First-principles data

Pr5Si3O9N3 (P63/m) by r²SCAN (remark: 4f levels left out) -> theoretical bandgap energy 2.58 eV
CePt3 intermetallic (Pm-3m) by GGA-PBE -> theoretical bandgap energy 0.00 eV
barium technetium oxide Ba2TcO4 (I4/mmm) by r²SCAN -> theoretical bandgap energy 1.63 eV
cesium rubidium sodium oxide CsRbNa4O3 (I4mm) by HSE -> theoretical bandgap energy 3.38 eV